Within r2SCAN, migration of the sulfur interstitial in ruthenium dioxide (space group P42/mnm, no. 136) (highest saddle point for 1D diffusion parallel to [001], S adjacent to 2 O and 1 Ru, host Ru moved off lattice positions) (remark: run without spin, though r2SCAN would give the crystal moments) is found to have a lower vibrational energy ħω of S perpendicular to the migration path (host atoms fixed) of 47 meV and a higher vibrational energy ħω of S perpendicular to the migration path (host atoms fixed) of 53 meV.

Within r2SCAN, S trapped at a vacancy of N in TaN (space group P-62m) (S next to 5 Ta and 2 N) is found to have a smallest ħω of the three localized S modes in a rigid host lattice of 56 meV, an energy quantum of the second-highest of the three localised sulfur vibrations with the host held fixed of 61 meV and an energy of the highest of the three local vibrational modes of S in a frozen host lattice of 63 meV.